Computed values

monoclinic (P21/c) ZrO2 with Al on 6.25% of the cation sites, compensating vacancies on 1.56% of the O sites and uncompensated vacancies on 3.12% of the O sites, stress-free, one quasi-random Zr30Al2O61 cell by r2SCAN+rVV10 => average Bader charge of Al 2.59 e, average Bader charge of Zr 2.60 e, average Bader charge of O -1.36 e
antipolar o-HfO2 (Pbca) with 6.25% Al cation substitution compensated by 1.56% vacancies on the O sublattice, lattice-matched to the polar phase's (001) plane under +3% biaxial strain, own minimum-energy orientation, cation disorder from a single Hf30Al2O63 SQS by r2SCAN+rVV10 => average Bader charge of Al 2.59 e, average Bader charge of Hf 2.73 e, average Bader charge of O -1.38 e
Hf0.5Zr0.5O2:Al,Ta (6.25 and 6.25 cat%, respectively) in the monoclinic P21/c phase, lattice-matched to the polar phase's (001) plane under +2% biaxial strain, own minimum-energy orientation, cation disorder from a single Hf14Zr14Al2Ta2O64 SQS by r2SCAN+rVV10 => average Bader charge of Al 2.60 e, average Bader charge of Hf 2.72 e, average Bader charge of Zr 2.68 e, average Bader charge of Ta 3.04 e, average Bader charge of O -1.36 e
zb-AlN:Y with Y on 50% of cation sites, relaxed lattice parameters and positions (zero stress), one Al24Y24N48 SQS, no configurational averaging by r2SCAN+rVV10 => average Bader charge of Al 2.47 e, average Bader charge of Y 1.94 e, average Bader charge of N -2.20 e
(Ca, O)-codoped zb-Al0.67Sc0.33N (Ca on 2.08% of cation sites, O on 2.08% of anion sites), relaxed lattice parameters and positions (zero stress), one Al31Sc16CaN47O SQS, no configurational averaging by r2SCAN+rVV10 => average Bader charge of Al 2.48 e, average Bader charge of Sc 1.87 e, average Bader charge of Ca 1.43 e, average Bader charge of N -2.27 e, average Bader charge of O -1.54 e
wurtzite AlN with Zn on 4.17% of the cation sites and O on 4.17% of the anion sites, relaxed lattice parameters and positions (zero stress), one Al46Zn2N46O2 SQS, no configurational averaging by r2SCAN+rVV10 => average Bader charge of Al 2.50 e, average Bader charge of Zn 1.10 e, average Bader charge of N -2.48 e, average Bader charge of O -1.73 e
tetragonal Hf0.5Zr0.5O2 (P42/nmc) whose cation sites are 6.25% Al and 6.25% Y and whose O sites are 3.12% vacant for charge compensation, relaxed lattice parameters and positions (zero stress), one Hf14Zr14Al2Y2O62 SQS, no configurational averaging by r2SCAN+rVV10 (remark: the tetragonal cell is distorted, and is tetragonal only on average) => average Bader charge of Al 2.58 e, average Bader charge of Hf 2.73 e, average Bader charge of Zr 2.69 e, average Bader charge of Y 2.26 e, average Bader charge of O -1.38 e
wurtzite Al0.75Sc0.25N doped with 4.17% In on the cation sites, relaxed lattice parameters and positions (zero stress), one Al34Sc12In2N48 SQS, no configurational averaging by r2SCAN+rVV10 => average Bader charge of Al 2.49 e, average Bader charge of Sc 1.89 e, average Bader charge of In 1.53 e, average Bader charge of N -2.30 e